Simulation summary

Formula & System & Functional & q$_B$(reacting W, TS) from Bader charge analysis [e] & q$_B$(reacting O, TS) from Bader charge analysis [e] & q$_B$(reacting C, TS) from Bader charge analysis [e] & q$_B$(reacting H, TS) from Bader charge analysis [e] \\
\hline
W(110) with a (2×1) array of threefold-coordinated O adatoms at a coverage of 0.5 ML & reaction Ru(EtCp)2 → C14H17Ru* + H* (by C-H scission, with the H going to the surface's O; Ru(EtCp)2 = bis(ethylcyclopentadienyl)ruthenium), cell footprint 1.13 nm² & r2SCAN+rVV10 & 0.62 & -1.17 & -0.37 & 0.10 \\